the reaction SiF3* → SiF2* + F* on Si-terminated C49-TiSi2(021) (axes a < c < b)
functional: harmonic transition-state theory on rev-vdW-DF2
remark: this method missed its lab check on barriers
log10 k_fwd (s⁻¹) at 200 °C: 4.9
log10 k_fwd (s⁻¹) at 300 °C: 6.2
log10 k_fwd (s⁻¹) at 400 °C: 7.2
log₁₀(k_−1/s⁻¹), reverse step, per site with θ = 1 for each reacting adsorbate, T = 300 °C: 7.6

the reaction H2* + O* → OH* + H* on Si-terminated tetragonal MoSi2(112)
functional: harmonic transition-state theory on RPBE//rev-vdW-DF2
remark: the surface itself rearranges
log10 of the forward rate constant in s⁻¹ at 200 °C, per site at unit coverages: 1.1
log10 of the forward rate constant in s⁻¹ at 300 °C, per site at unit coverages: 2.5
log10 of the forward rate constant in s⁻¹ at 400 °C, per site at unit coverages: 3.5
log₁₀(k_−1/s⁻¹), reverse step, per site with θ = 1 for each reacting adsorbate, T = 300 °C: -3.8

an isolated pair of neutral Si atoms, lowest electronic state found, spin-unrestricted
functional: scalar-relativistic r2SCAN
difference between the numbers of majority- and minority-spin electrons at 0.15 Å: 2
difference between the numbers of majority- and minority-spin electrons at 0.2 Å: 2
difference between the numbers of majority- and minority-spin electrons at 0.25 Å: 2
difference between the numbers of majority- and minority-spin electrons at 0.4 Å: 2
difference between the numbers of majority- and minority-spin electrons at 0.45 Å: 2
difference between the numbers of majority- and minority-spin electrons at 0.6 Å: 0.00

amorphous InGaZnO4 (cooled at 270 K/ps), Zn atom (bonded to 4 O and 1 H; to 4 O without the defect; 1.79 Å from the defect) at interstitial H (charge -1; as H on metal; nearest metals Zn at 1.6 Å, Zn at 1.8 Å, In at 2.7 Å, Zn at 3.2 Å and Zn at 3.6 Å)
functional: r2SCAN
remark: such values missed their lab check; a learned potential made the glass; the structure isn't a minimum in HSE06; usually not the lowest form at this charge
⁶⁷Zn quadrupole coupling constant (C_Q): 17.3 MHz
ηQ: 0.64

gas-phase oxidative addition Ru(cymene) + NH3 → RuH(cymene)(NH2), cymene: p-cymene
functional: ωB97X-D3(BJ) (ωB97X-V for some structures)
S(TS) − S(separated reactants) at 298 K and 1 bar on the triplet path: -143.6 J/(mol K)
zero-point vibrational energy (ZPVE) contribution to the enthalpy of activation from the isolated reactants on the triplet surface: -4.8 kJ/mol

S vacancy with added 2 F near the interface of amorphous SiO2 on monolayer MoS2, 1.5 Å into the monolayer MoS2 from interface 1
functional: r2SCAN+rVV10
remark: one site in one model; includes a wider rearrangement of the stack; a broken-symmetry spin state; the defect moves or rebonds away from this site; not checked against measurements
binding energy (positive if bound) relative to 2 separate atoms of interstitial F 0.3 Å into the amorphous SiO2 (Fermi level at the CBM of monolayer MoS2): 0.22 eV

conversion of adsorbed CH3N(C)CH2CNCH2 and adsorbed oxygen into adsorbed CH3N(C)CH2CNCH and adsorbed OH on Ni(111)
functional: r2SCAN+rVV10//rev-vdW-DF2
remark: the same calculation in rev-vdW-DF2 missed its lab check
Ea relative to separately adsorbed reactants: 1.20 eV

AlN (P63mc), ordered alloy with B on 1 of 2 Al sites, wurtzite structure, neutral AlBN2 cell of symmetry P3m1, B fills whole (0001) planes, in tension along [0001], other stresses relaxed
functional: PBEsol
true stress at 1% tensile strain: 5.92 GPa
true stress at 2.5% tensile strain: 14.6 GPa
true stress at 5% tensile strain: 28.1 GPa
true stress at 7.5% tensile strain: 39.6 GPa
true stress at 10% tensile strain: 48.5 GPa
true stress at 12.5% tensile strain: 54.1 GPa

non-crystalline In–Ga–Zn oxide with [In]:[Ga]:[Zn] = 1:2:1, Zn atom (neighbours O at 1.91, 1.94 and 2.18 Å; H at 1.61 Å; nearest metal Ga at 3.14 Å; 1.61 Å from the defect) at interstitial H (charge -1; as H on metal; nearest metals Zn at 1.6 Å, In at 1.9 Å, Ga at 2.8 Å, In at 2.9 Å and In at 2.9 Å)
functional: r2SCAN
remark: such values missed their lab check; a learned potential made the glass; usually not the lowest form at this charge
⁶⁷Zn quadrupole coupling constant (C_Q): 24.1 MHz
ηQ: 0.31

isolated neutral Co–Nb atom pair, lowest electronic state found, head-on collision, by centre-of-mass energy
functional: scalar-relativistic r2SCAN
remark: not checked against measurements; r2SCAN's free Co atom has a configuration that isn't the lowest in CCSD(T)
closest-approach distance at 1 eV: 1.573 Å
closest-approach distance at 3 eV: 1.508 Å
closest-approach distance at 10 eV: 1.378 Å
closest-approach distance at 30 eV: 1.213 Å
closest-approach distance at 100 eV: 0.996 Å

fluorinated anatase TiO2(101) at an F density of 10.3 per nm², reaction Ti(CH3)2* + 2 F* → Ti vacancy + TiF2(CH3)2(g) at a top Ti atom (originally bonded to 4 O and 2 F), 1.16 nm² cell
functional: ωB97M-V//r2SCAN+rVV10
remark: not checked against measurements; a state may be metastable
energy change on desorption of the etch product: 3.40 eV

gaseous AsBr2⁺, singlet, cation of: arsenic dibromide
functional: ωB97X-D3(BJ)
zero-point vibrational energy (ZPVE): 0.054 eV

breakdown of CH2C(C)CCCH already adsorbed on ruthenium (10-15) into CH2C(C)C* and CHC*
functional: RPBE//rev-vdW-DF2
activation energy (Ea) relative to the adsorbed reactant state: 1.17 eV

antipolar orthorhombic (Pbca) HfO2 with Si on 3.12% of the cation sites and uncompensated vacancies on 1.56% of the O sites, stress-free, one quasi-random Hf31SiO63 cell
functional: HSE06 on r2SCAN+rVV10 geometries
remark: not checked against measurements
theoretical E_gap (counting any defect levels): 3.29 eV

the gas-phase dissociation CHClI⁻ → CClI + H⁻
functional: ωB97M-V//ωB97X-D3(BJ)
remark: not checked against measurements
dissociation energy at 0 K: 4.68 eV

the reaction RuO(OH)* + H* → RuO* + H2O* on Al-terminated RuAl(100)
functional: harmonic transition-state theory on rev-vdW-DF2
remark: this method missed its lab check on barriers; a lower path, on which other bonds change too, may exist; only an estimate, as no saddle converged
log10 of the forward rate constant in s⁻¹ at 200 °C, per site at unit coverages: 1.7
log10 of the forward rate constant in s⁻¹ at 300 °C, per site at unit coverages: 3.8
log10 of the forward rate constant in s⁻¹ at 400 °C, per site at unit coverages: 5.2

alpha-beryllium oxide, sulfur atom occupying an oxygen lattice site
functional: r2SCAN with HSE06 band edges
remark: a further charge may be stable; the carriers may be the host's own; a charge may not be stable
most positive stable charge state: 4 e

amorphous In-Ga-Zn oxide (In:Ga:Zn = 2:2:1), O atom (bonded to 3 In and 1 Zn at 1.98 to 2.24 Å), defect-free, quenched sample 1
functional: HSE06 on r2SCAN geometries
remark: such values missed their lab check; a learned potential made the glass; the sign means little, as η is near 1
¹⁷O quadrupolar coupling constant C_Q: -1.60 MHz

aqueous cleavage of the B-O bond of [B(OH)3-OSiH3]⁻ (a cluster model of borosilicate glass) by water, 3 further explicit waters, in pure water, dissociative path
functional: PBE0-D3(BJ)/SMD//B3LYP-D4
remark: this method missed its lab check
ΔG‡ at 25 °C (maximum rise in G from the reactants or any prior minimum): 38.1 kJ/mol
log10 of the per-bond transition state theory rate in s⁻¹ at 25 °C in pure H2O: 6.1

gas-phase reaction SnF4(PMe3) → SnF4 + PMe3
functional: a collision-limit estimate on CCSD(T)//PBE0-D3(BJ)
remark: not checked against measurements
upper-limit estimate of log10(k∞ / s⁻¹) at T = 200 °C: 4.0
upper-limit estimate of log10(k∞ / s⁻¹) at T = 300 °C: 6.5
upper-limit estimate of log10(k∞ / s⁻¹) at T = 400 °C: 8.2

the reaction CNH2* → CNH* + H* on Ru/Si-terminated CsCl-type RuSi(110)
functional: rev-vdW-DF2
TS N···H distance (bond cleavage): 1.67 Å
abs(ν_imag) at the TS, rigid slab: 819 cm^-1
net charge on the adsorbate at the saddle point (Bader partitioning): -0.96 e
E_ZPE(TS) − E_ZPE(IS): -0.21 eV

electron-attachment-induced cleavage of vapor-phase GeOCl into neutral GeO and the atomic chlorine anion
functional: r2SCAN-D4//ωB97X-D3(BJ)
remark: not checked against measurements
0 K thermochemical limit for the reaction: -1.87 eV

tetragonal tungsten disilicide (No. 139), random distribution of Ge on the Si sublattice, 5.8 per 100 lattice sites, or 9% of the Si sites
functional: PBEsol
minimum Ge–Ge nearest-neighbor distance: 2.64 Å
smallest separation between any germanium atom and its nearest tungsten neighbour: 2.59 Å
smallest separation between any germanium atom and its nearest silicon neighbour: 2.60 Å
minimum W–W nearest-neighbor distance: 3.18 Å
smallest separation between any tungsten atom and its nearest silicon neighbour: 2.56 Å
minimum Si–Si nearest-neighbor distance: 2.56 Å

4H-silicon carbide (No. 186), titanium atom occupying a silicon lattice site, 4H polytype, charge 0, on the Si site with 4 C at 1.88 to 1.89 Å
functional: r2SCAN
average Bader charge of 4 C atoms 2.0 Å from the defect center: -2.51 e
average Bader charge of 10 Si atoms 3.1 Å from the defect center: 2.74 e
C Bader charge (one atom, 3.1 Å from the defect center): -2.73 e
average Bader charge of 2 C atoms 3.6 Å from the defect center: -2.73 e
Si Bader charge (one atom, 5.0 Å from the defect center): 2.73 e

hydroxylated m-ZrO2(-111) [4.5 bridging OH nm⁻²], etch step *Zr + *OH + HF(g) + NH3(g) → *Zr-F + H2O(g) + NH3(g) (HF turning OH into H2O, with NH3 as the proton's relay), 1.33 nm² cell
functional: r2SCAN+rVV10
length of the newly formed Zr-F bond in the product: 1.98 Å

SiH adlayer on the Si-terminated HfSi(210) surface (b < c < a), 1.07 nm² cell
functional: r2SCAN+rVV10//rev-vdW-DF2
remark: not checked against measurements; lies above a mixture of thinner and denser layers in rev-vdW-DF2
average formation energy per adsorbate at a coverage of 5.6 nm⁻², relative to gas-phase SiH4 and H2: -0.39 eV

gas-phase reaction MoOF4 + cyclo[NHSiH2NHSiH2] → Mo(cyclo[NSiH2NHSiH2])(OH)F4, second reactant: a molecular model of a silazane ring of two Si; surface modeled: silicon nitride
functional: r2SCAN-D4//ωB97X-D3(BJ)
remark: not checked against measurements; a structure keeps a stray imaginary mode
enthalpy of the singlet transition state relative to the separated reactants at 298 K: 111.6 kJ/mol

gas-phase dissociative electron attachment e⁻ + GaCl(NMe2) → GaCl⁻ + NMe2
functional: PBE0-D3(BJ)//ωB97X-D3(BJ)
remark: not checked against measurements
0 K thermochemical limit for the reaction: 0.54 eV

pseudomorphic rhenium on niobium (100)
functional: PBEsol
remark: the same calculation in r2SCAN+rVV10 missed its lab check on wetting
wetting energy per atom for monolayer 1 (relative to unstrained bulk metal, negative if wetting is favorable): 0.49 eV
per-atom energy of added monolayer 2 with the unstrained bulk metal as zero: 0.33 eV
per-atom energy of added monolayer 3 with the unstrained bulk metal as zero: 0.19 eV
change in surface free energy from the first ML at 0 K, with the metal chemical potential set to the bulk metal: 0.73 J/m²
Eb per atom at 1 ML vs. free atoms (positive = bound): 8.30 eV
energy cost per atom of placing the first monolayer in the second layer, with the substrate's top layer above it: -0.80 eV

gaseous Si(GeH3)Cl3⁻, doublet, anion of: trichloro(germyl)silane
functional: ωB97X-D3(BJ)
Hirshfeld charge of the silicon atom: 0.07 e
Hirshfeld charge on the germyl ligand: -0.19 e
min. signed Hirshfeld charge on one Cl atom: -0.33 e
maximum Hirshfeld atomic charge q_max(Cl): -0.22 e
Hirshfeld spin on Si: 0.54
Hirshfeld spin population on the germyl ligand: 0.06

H-terminated Si(111) (one H per surface Si atom), etch step (*Si)GeBr3 + H2O(g) → *SiH + GeBr3(OH)(g) (H2O breaking the last Ge-Si back bond), 1.15 nm² cell
functional: RPBE//r2SCAN+rVV10
remark: r2SCAN+rVV10 missed its lab check on barriers
activation barrier relative to the adsorbed reactants: 2.08 eV
ΔETS vs. isolated reactants: 2.12 eV
reverse activation energy relative to the adsorbed products: 1.99 eV
overall energy barrier (largest increase from any state to a subsequent one, including desorption): 2.12 eV

gas-phase dissociative ionization e⁻ + Ga(MeCp)Me → GaMe⁺ + MeCp + 2 e⁻
functional: PBE0-D3(BJ)//ωB97X-D3(BJ)
remark: not checked against measurements
0 K thermochemical limit for the reaction: 8.94 eV